First-principles data

- ZnO [P6₃/mmc, hexagonal]: r²SCAN+D3(BJ) computed band gap 1.05 eV [lab value: ZnO (phase not stated): band gap 3.37 eV (bulk literature value)]
- Pb₃Ti₂SnO₉ [Cm, monoclinic], (001) biaxial strain, ε = +0.75%: PBE computed smallest direct gap 2.203 eV